First-principles data

rhombohedral ordered MnS0.4Te0.6 (R3m, no. 160) was studied in r2SCAN (remark: not the ground state), where its net magnetization equals 2.50 μB per atom.
SiS2F5 (C2/m) (on the lattice of SiSe2F5) was studied in rVV10, where its DOS within ~0.2 eV of EF equals 0.195 states/eV per atom.